Hf2ZrS6 (P-31m); r2SCAN+rVV10 (remark: doubtful: it includes the strain energy of another functional's geometry); ΔE_mix vs. P3̄m1 HfS₂ and P3̄m1 ZrS₂: 0.693 meV/atom